Simulation summary

uncharged aqueous species [Ta(CH<sub>4</sub>N<sub>2</sub>O)(OH)<sub>5</sub>], octahedral, singlet, ligand bound by 1 carbonyl O; ligand, in any protonation state: urea
functional: ωB97M-V/SMD//B3LYP-D4 with no outer waters
HOMO eigenvalue: -10.331 eV
orbital energy of the possibly diffuse LUMO: 0.759 eV
implicit-solvent free energy of solvation: -151.9 kJ mol⁻¹
μ: 13.64 D

[Pb(C<sub>6</sub>H<sub>4</sub>N<sub>3</sub>)(H<sub>2</sub>O)<sub>5</sub>]⁺(aq), roughly pentagonal pyramidal, singlet, ligand bound by 1 ring N; ligand, in any protonation state: benzotriazole
functional: ωB97M-V/SMD//B3LYP-D4 with no outer waters
HOMO eigenvalue: -8.658 eV
orbital energy of the possibly diffuse LUMO: 0.605 eV
implicit-solvent free energy of solvation: -310.3 kJ mol⁻¹
dipole moment relative to the centre of mass: 5.84 D

aqueous species [Ce(H<sub>2</sub>O)<sub>9</sub>]^4+, tricapped trigonal prismatic, singlet
functional: ωB97M-V/SMD//B3LYP-D4 with no outer waters
HOMO eigenvalue: -12.824 eV
orbital energy of the possibly diffuse LUMO: -3.709 eV
implicit-solvent free energy of solvation: -3161.9 kJ mol⁻¹
dipole moment relative to the centre of mass: 1.84 D

aqueous [AuCl2]⁻, linear, singlet
functional: ωB97M-V/SMD//B3LYP-D4 with no outer waters
HOMO eigenvalue: -9.172 eV
orbital energy of the possibly diffuse LUMO: 0.998 eV
implicit-solvent free energy of solvation: -196.0 kJ mol⁻¹
dipole moment relative to the centre of mass: 0.02 D

aqueous [Hf(C3H6NO2)(OH)3(H2O)], distorted octahedral, singlet, ligand bound by 1 amine N and 1 carboxyl O; ligand, in any protonation state: β-alaninate
functional: ωB97M-V/SMD//B3LYP-D4 with no outer waters
HOMO eigenvalue: -10.107 eV
orbital energy of the possibly diffuse LUMO: 0.675 eV
implicit-solvent free energy of solvation: -192.8 kJ mol⁻¹
μ: 14.72 D

aqueous [MoO2F(OH)3]³⁻, distorted octahedral, doublet
functional: ωB97M-V/SMD//B3LYP-D4 with no outer waters
HOMO eigenvalue: -6.391 eV
orbital energy of the possibly diffuse LUMO: 1.084 eV
implicit-solvent free energy of solvation: -1954.8 kJ mol⁻¹
dipole moment relative to the centre of mass: 4.40 D

aqueous species [Ru(NH<sub>3</sub>)(H<sub>2</sub>O)<sub>5</sub>]^4+, spin-1 octahedral complex
functional: ωB97M-V/SMD//B3LYP-D4 with no outer waters
HOMO eigenvalue: -13.105 eV
orbital energy of the possibly diffuse LUMO: -3.949 eV
implicit-solvent free energy of solvation: -3456.6 kJ mol⁻¹
dipole moment relative to the centre of mass: 1.40 D

[Hg(C<sub>3</sub>H<sub>4</sub>N<sub>2</sub>)(OH)(H<sub>2</sub>O)]⁺(aq), T-shaped, singlet, ligand bound by 1 ring N, protonated at ring N; ligand, in any protonation state: pyrazole
functional: ωB97M-V/SMD//B3LYP-D4 with no outer waters
HOMO eigenvalue: -10.221 eV
orbital energy of the possibly diffuse LUMO: 0.329 eV
implicit-solvent free energy of solvation: -291.8 kJ mol⁻¹
dipole moment relative to the centre of mass: 8.61 D

[TaO(OH)<sub>4</sub>(H<sub>2</sub>O)]- in aqueous media, six-coordinate, distorted octahedral, singlet spin state
functional: ωB97M-V/SMD//B3LYP-D4 with no outer waters
HOMO eigenvalue: -10.027 eV
orbital energy of the possibly diffuse LUMO: 0.773 eV
implicit-solvent free energy of solvation: -378.6 kJ mol⁻¹
dipole moment relative to the centre of mass: 13.28 D

[BiF<sub>5</sub>]²⁻(aq), distorted SPY-5, singlet
functional: ωB97M-V/SMD//B3LYP-D4 with no outer waters
HOMO eigenvalue: -9.630 eV
orbital energy of the possibly diffuse LUMO: 1.271 eV
implicit-solvent free energy of solvation: -862.0 kJ mol⁻¹
dipole moment relative to the centre of mass: 7.71 D

aqueous [MoO2(C2H2O4)(C2O4)(OH)]⁻, distorted octahedral, singlet, ligand bound by 3 carboxyl O, protonated at carboxyl O ×2; ligand, in any protonation state: oxalate
functional: ωB97M-V/SMD//B3LYP-D4 with no outer waters
HOMO eigenvalue: -10.229 eV
orbital energy of the possibly diffuse LUMO: -0.224 eV
implicit-solvent free energy of solvation: -269.4 kJ mol⁻¹
dipole moment relative to the centre of mass: 13.96 D

[B(OH)<sub>4</sub>]- in aqueous media, T-4 geometry, singlet spin state
functional: ωB97M-V/SMD//B3LYP-D4 with no outer waters
HOMO eigenvalue: -10.084 eV
orbital energy of the possibly diffuse LUMO: 0.796 eV
implicit-solvent free energy of solvation: -315.7 kJ mol⁻¹
dipole moment relative to the centre of mass: 0.01 D

aqueous [AuCl(OH)(H2O)2]⁺, square planar, singlet
functional: ωB97M-V/SMD//B3LYP-D4 with no outer waters
HOMO eigenvalue: -11.157 eV
orbital energy of the possibly diffuse LUMO: -2.060 eV
implicit-solvent free energy of solvation: -345.4 kJ mol⁻¹
dipole moment relative to the centre of mass: 9.27 D

aqueous [Ti(CH3O3S)(OH)3(H2O)2], distorted octahedral, singlet, ligand bound by 1 sulfuryl O; ligand, in any protonation state: methanesulfonate
functional: ωB97M-V/SMD//B3LYP-D4 with no outer waters
HOMO eigenvalue: -10.680 eV
orbital energy of the possibly diffuse LUMO: 0.366 eV
implicit-solvent free energy of solvation: -135.5 kJ mol⁻¹
μ: 9.83 D

aqueous [SnF4(H2O)2], octahedral, singlet
functional: ωB97M-V/SMD//B3LYP-D4 with no outer waters
HOMO eigenvalue: -12.938 eV
orbital energy of the possibly diffuse LUMO: -0.038 eV
implicit-solvent free energy of solvation: -191.8 kJ mol⁻¹
μ: 15.33 D

aqueous [MoF5(OH)]⁻, octahedral, doublet
functional: ωB97M-V/SMD//B3LYP-D4 with no outer waters
HOMO eigenvalue: -9.116 eV
orbital energy of the possibly diffuse LUMO: -0.965 eV
implicit-solvent free energy of solvation: -249.0 kJ mol⁻¹
dipole moment relative to the centre of mass: 6.39 D

[Ga(C<sub>3</sub>H<sub>2</sub>O<sub>4</sub>)(H<sub>2</sub>O)<sub>4</sub>]⁺(aq), octahedral, singlet, ligand bound by 2 carboxyl O; ligand, in any protonation state: malonate
functional: ωB97M-V/SMD//B3LYP-D4 with no outer waters
HOMO eigenvalue: -10.176 eV
orbital energy of the possibly diffuse LUMO: 0.309 eV
implicit-solvent free energy of solvation: -585.0 kJ mol⁻¹
dipole moment relative to the centre of mass: 27.47 D

[VO(C<sub>6</sub>H<sub>5</sub>O<sub>2</sub>)(OH)(H<sub>2</sub>O)<sub>2</sub>]⁺(aq), distorted octahedral, singlet, ligand bound by 1 phenolic O and 1 phenolic OH, protonated at coordinated phenolic O; ligand, in any protonation state: catecholate
functional: ωB97M-V/SMD//B3LYP-D4 with no outer waters
HOMO eigenvalue: -8.606 eV
orbital energy of the possibly diffuse LUMO: -1.383 eV
implicit-solvent free energy of solvation: -337.6 kJ mol⁻¹
dipole moment relative to the centre of mass: 12.68 D

[Fe(C<sub>6</sub>H<sub>5</sub>O)(H<sub>2</sub>O)<sub>5</sub>]²⁺ dissolved in water, octahedral, sextet, ligand bound by 1 phenolic O; ligand, in any protonation state: phenolate
functional: ωB97M-V/SMD//B3LYP-D4 with no outer waters
remark: a ligand is largely a radical, so the oxidation state is only formal
HOMO eigenvalue: -8.451 eV
orbital energy of the possibly diffuse LUMO: -2.442 eV
implicit-solvent free energy of solvation: -820.0 kJ mol⁻¹
dipole moment relative to the centre of mass: 17.88 D

[MoF<sub>4</sub>(OH)(H<sub>2</sub>O)]- in aqueous media, spin-1 octahedral complex
functional: ωB97M-V/SMD//B3LYP-D4 with no outer waters
HOMO eigenvalue: -8.326 eV
orbital energy of the possibly diffuse LUMO: 0.063 eV
implicit-solvent free energy of solvation: -348.3 kJ mol⁻¹
dipole moment relative to the centre of mass: 12.60 D

uncharged aqueous species [Cu(C<sub>3</sub>H<sub>6</sub>NO<sub>2</sub>)(H<sub>2</sub>O)], T-shaped, singlet, ligand bound by 1 amine N and 1 carboxyl O; ligand, in any protonation state: β-alaninate
functional: ωB97M-V/SMD//B3LYP-D4 with no outer waters
HOMO eigenvalue: -8.284 eV
orbital energy of the possibly diffuse LUMO: 0.659 eV
implicit-solvent free energy of solvation: -154.6 kJ mol⁻¹
μ: 14.30 D

[VO(O<sub>2</sub>)<sub>2</sub>(OH)]²⁻(aq), roughly pentagonal pyramidal, singlet, ligand bound by 4 O; ligand, in any protonation state: peroxide
functional: ωB97M-V/SMD//B3LYP-D4 with no outer waters
HOMO eigenvalue: -8.566 eV
orbital energy of the possibly diffuse LUMO: 1.026 eV
implicit-solvent free energy of solvation: -913.2 kJ mol⁻¹
dipole moment relative to the centre of mass: 2.07 D

[CdCl(H<sub>2</sub>O)<sub>5</sub>]⁺(aq), octahedral, S = 0
functional: ωB97M-V/SMD//B3LYP-D4 with no outer waters
HOMO eigenvalue: -10.147 eV
orbital energy of the possibly diffuse LUMO: 0.309 eV
implicit-solvent free energy of solvation: -382.6 kJ mol⁻¹
dipole moment relative to the centre of mass: 13.63 D

[Mn(C<sub>6</sub>H<sub>4</sub>N<sub>3</sub>)(H<sub>2</sub>O)<sub>5</sub>]⁺(aq), octahedral, sextet, ligand bound by 1 ring N; ligand, in any protonation state: benzotriazole
functional: ωB97M-V/SMD//B3LYP-D4 with no outer waters
remark: a structure keeps a stray imaginary mode
HOMO eigenvalue: -8.536 eV
orbital energy of the possibly diffuse LUMO: 0.479 eV
implicit-solvent free energy of solvation: -318.0 kJ mol⁻¹
dipole moment relative to the centre of mass: 15.06 D